Task: estimate the Boltzmann equation in r2SCAN+U result for lanthanum chromite (space group Pnma).
Answer: coherence fraction κC/κL at 600 K (r2SCAN+U, BTE) 18.56 % and average frequency-normalised phonon broadening at 600 K from r2SCAN+U Boltzmann transport calculations 4.19 %